Simulation summary

- F4LiTl (R-3m, no. 166): DFT-PBE directional harmonic mean hole mass ⟨1/mh*⟩⁻¹ 4.481 mₑ, arithmetic mean of the Voigt and Reuss shear moduli 15.90 GPa, Hill Young's modulus EH 43.70 GPa, C11 93.93 GPa, C12 51.33 GPa
- AlB3N2P2 (P3m1): GLLB-SC (remark: doubtful: the gap is so narrow that the bands may be inverted) directional harmonic mean hole mass ⟨1/mh*⟩⁻¹ 0.103 mₑ